1. AlBiO2S (P4mm, tetragonal): HISS calculated bandgap 3.43 eV
2. NiFeHfSi2 (I-4m2, tetragonal), -1.6% uniaxial strain along [001]: DFT-r2SCAN calculated bandgap 0.00 eV
3. YPtAs (P63mc): DFT-HSE06 calculated bandgap 0.00 eV
4. Ir2La2GeSi (P4mm, tetragonal): r²SCAN+SOC (remark: doubtful: so small a gap may close between the k-points) calculated bandgap 0.06 eV
5. anatase (TiO2), +4.5% shear strain between [100] and [001]: LDA+U calculated bandgap 2.42 eV; vs observed: unstrained TiO2 (anatase, I41/amd): band gap 3.28 eV (commercial powder, 9 m2/g)
6. Ca4N4SeS (C2, monoclinic): HISS (remark: doubtful) calculated bandgap 0.58 eV
7. Ti2ZrB6 (R-3m, rhombohedral), on the lattice of Ti2GaB6: DFT-HSE06 calculated bandgap 0.00 eV
8. Ag3Bi (Pmmn): DFT (LDA) calculated bandgap 0.00 eV
9. TiAgCu2 (I4/mmm), on the lattice of TiRhCu2: HISS+SOC calculated bandgap 0.00 eV
10. ordered CaSe0.5Te0.5 (R3m, rhombohedral): DFT-r2SCAN calculated bandgap 1.94 eV
11. Zr3InB4 (Pmmm): DFT-PBEsol calculated bandgap 0.00 eV
12. BiNaSe2 (R-3m, rhombohedral): BLYP calculated bandgap 1.07 eV
13. AgCu5Pt2La4 (Fmm2, orthorhombic): DFT-HSE06 calculated bandgap 0.00 eV
14. ZrHfSe2Te2 (P-3m1, trigonal): vdW-DF3-opt1 calculated bandgap 0.00 eV
15. Sc3Ni2Hg (P4/mmm), on the lattice of Sc3Ni2Zn: DFT (LDA) calculated bandgap 0.00 eV
16. VCu2AuSe4 (P-42m, tetragonal): DFT-HSE06 calculated bandgap 1.41 eV